DFT results

PBE+D3(BJ) gives C7Si4Sn (P-6) (remark: doubtful: the gap is so narrow that the bands may be inverted) an electron effective mass of 0.05 m_e.